M'-YTaO4 (P2/c), (010) surface, 5.4 Å film by DFT (PBE) (remark: doubtful: it includes the strain energy of another functional's geometry) -> surface energy γ 0.55 J/m²